Simulation summary

We ran r2SCAN meta-GGA on orthorhombic VIrP (space group Pnma) and found that its volume is 13.5 Å^3/atom.

When rhombohedral PbEuBr$_4$ (space group R$\bar{3}$m) is calculated with r2SCAN+rVV10, the on-site magnetic moment m_Eu is 6.89 Bohr magnetons.